Simulation summary

Experimentally, Bi2Ca3 (P-3m1) has a formation enthalpy of -448 kJ/mol (La2O3 type (D5_2), 298 K). Calculations on Bi2Ca3 in P-3m1 with r²SCAN+rVV10 yield a formation enthalpy of -1.03 eV atom⁻¹.

With r²SCAN+rVV10, we obtain for Bi2In2Pd3 in R-3m a shear modulus of 21.6 GPa, a Young modulus of 58.0 GPa, a Poisson's coefficient ν of 0.34, a mass per unit volume of 10.6 g/cm3, a bulk modulus under hydrostatic loading of 51.7 GPa and an AU of 0.97.

Calculations on Zn3Pt2RhZrY2 in Amm2 with r2SCAN yield a free-carrier plasma frequency of 3.48 eV, a √⟨v_F²⟩ of 3.79 ×10⁵ m/s, a λ × ρ0 of 17.0 ×10⁻¹⁶ Ω m², a smallest principal plasma frequency of 2.72 eV, a max. plasma freq. of 4.54 eV and a ρλ product along the best axis of 9.77 ×10⁻¹⁶ Ω m².

Calculations on MgAu2Zn2Ga2 in C2/m with r2SCAN (remark: metallic, and in good metals electrons carry most of the heat) yield a B/G of 4.27, a speed of sound (longitudinal) of 3.50 km/s, a transverse sound velocity of 1.48 km/s, an average elastic wave velocity vm of 1.67 km/s, a θ_Debye of 193 K and a minimum lattice thermal conductivity of 0.54 W m-1 K-1.

Calculations on C5H11NO5S in P-1 with r²SCAN+rVV10 yield an elastic tensor component C24 of 0.8 GPa, an elastic tensor component C25 of -3.6 GPa, an elastic tensor component C26 of 3.2 GPa, an elastic tensor component C34 of -0.8 GPa, an elastic tensor component C35 of -0.6 GPa and an elastic tensor component C36 of -3.3 GPa.

With r2SCAN, we obtain for SmNi2P2 in I4/mmm an interband ε2 averaged over 800–2500 nm of 26.

Calculations on PdSeF6 in R-3 with r2SCAN yield a volume per atom of 14.0 Å³/atom.

With r2SCAN, we obtain for PdNb2Ta in P4mm a Ta 5d electron count per atom (filled states) of 3.8, a band center ε_5d − EF of occupied Ta states of -2.31 eV, a Nb 4d electron count per atom (filled states) of 4.3, a band center ε_4d − EF of occupied Nb states of -2.07 eV, a Pd 4d electron count per atom (filled states) of 9.1 and a band center ε_4d − EF of occupied Pd states of -3.93 eV.

With r²SCAN+rVV10, we obtain for LaSrBa2Se4 in P2/m a wavelength of the dip in reflectivity of 720 nm and a reflectivity at the bottom of the spectral dip of 5 %.

With r2SCAN, we obtain for Sn4Cu in P4/mmm a formation enthalpy of 0.13 eV atom⁻¹.

With r²SCAN+U+rVV10, we obtain for Ag3MoBr2Cl6 in C2/m a volume per atom of 24.1 Å³/atom.

Calculations on AlBeF5 in C2/c with r2SCAN yield a shortest Be–F bond length of 1.54 Å and a shortest Al–F bond length of 1.80 Å.